Calculated properties

When ScMg8 in I4/mmm is calculated with r²SCAN, the B0 is 42 GPa. When Rb2Be(SO4)2·2H2O in P21/c is calculated with r²SCAN, the E_f is -1.73 eV atom⁻¹. When Li2CaSnF8 in I-4 is calculated with r²SCAN, the energy offset between the first and second valence bands is 0.00 eV. When CaIrGe2 in Cmcm is calculated with r²SCAN, the E_f is -0.65 eV atom⁻¹.